An O atom (bonded to 1 Ga and 2 Zn at 1.88 to 1.98 Å) in amorphous GaZnO_x (Ga/Zn = 1/5) (sample 6, generated by quenching, no defect introduced) was studied in LAK on r²SCAN geometries (remark: such values missed their lab check; a learned potential made the glass), where its oxygen-17 quadrupolar coupling C_Q equals 3.31 MHz. The etch step *Si + *NH2 + HBr(g) → *Si-Br + NH3(g) (HBr turning NH2 into NH3; once the site has reacted with 2 HBr) on β-Si₃N₄(0001) (clean surface) (cell area 1.50 nm²) was studied in r²SCAN+rVV10 (remark: the surface is metastable, as it has a lower form), where its vibrational zero-point correction to ΔE‡ with respect to the pre-reaction adsorption complex equals -0.04 eV, its transition-state ZPVE relative to that of the separated reactants equals 0.03 eV and its ZPE correction to E_ads (before reaction) equals 0.07 eV.